First-principles data

CuAu-I ordered InGaAs2 (space group P-4m2), S on As's site next to interstitial H, In and Ga in alternate (001) planes (the real alloy is mostly random), charge 0, Cs symmetry
functional: r2SCAN
bond length H-Ga (at the defect, 64-site cell, one k-point): 1.610 Å
bond length S-Ga (at the defect, 64-site cell, one k-point): 2.373 Å
net spin moment: 0 μB